1. Mo3Pd13 (Amm2): DFT-r2SCAN magnetic moment per atom 0.00 μB per atom
2. Hf2TaGe2 (P4/mbm): DFT-r2SCAN magnetic moment per atom 0.00 μB per atom